Calculated properties

With rSCAN, we obtain for NbReS2Se2 (P-6m2) (remark: doubtful: it includes the strain energy of another functional's geometry) a formation energy of -0.7 eV/atom.
Calculations on CoPt3Si8 (Pmmm) with MACE-MPA-0 (machine-learned potential) yield a formation energy of -0.4 eV/atom.
With MS2, we obtain for Al5YN6 (P4/mmm) (remark: doubtful: it includes the strain energy of another functional's geometry) a formation energy of -1.2 eV/atom.
With r²SCAN, we obtain for RuIr3Sn4 (R3) (remark: doubtful: it includes the strain energy of another functional's geometry) a formation energy of 0.0 eV/atom.